Calculated properties

According to HISS, the (0001) surface of Ir2In3 [P-3m1] (16.5 Å film) has a DOS near E<sub>F</sub> (about ±0.2 eV) of 0.404 states/eV per atom.
At the r²SCAN+rVV10 level, YNi<sub>4</sub>GaAl<sub>2</sub> [R-3m] shows a DOS near E<sub>F</sub> (about ±0.2 eV) of 0.374 states/eV per atom.
According to HSE06, the (110) surface plane of VPt<sub>8</sub> [I4/mmm] (5.9 Å thick layer) has a DOS near E<sub>F</sub> (about ±0.2 eV) of 0.551 states/eV per atom.
According to HSE06, a film, in (100) orientation, of Rh<sub>2</sub>Ge (~11 Å thick, outermost Rh replaced by Co) has a DOS near E<sub>F</sub> (about ±0.2 eV) of 0.357 states/eV per atom, a spin polarization ratio near the Fermi energy of -5.69 % and a largest single-site spin moment (m<sub>max</sub>) of 2.048 μB.